Ti₂TaCu₃ (Cmmm)
functional: r2SCAN
density of electronic states g(E) within roughly 0.2 eV on either side of the Fermi level: 0.918 states/eV per atom

Al₃BNP₃ (Cm)
functional: r2SCAN
photon energy at which the absorption coefficient reaches 10 μm⁻¹: 2.821 eV
reflectivity R(λ = 589 nm): 27.97 %
index of refraction at 589 nm: 3.240
imaginary part of the refractive index at 589 nm: 0.131
index of refraction at 193 nm: 2.184
imaginary part of the refractive index at 193 nm: 2.679